Computed values

Ga2Al3P3Bi2 (Imm2) by DD-r2SCANH => computed minimum direct band gap 0.968 eV
Li2Ta2SeS3 (P3m1), +1.5% uniaxial deformation along [1-100] by optB88-vdW => computed minimum direct band gap 1.268 eV
Cs2SrF4 (cesium strontium fluoride) (I4/mmm), under 1 GPa by DSH => computed minimum direct band gap 11.46 eV
In3Ga2As2Sb3 (R3m) by HISS => computed minimum direct band gap 0.239 eV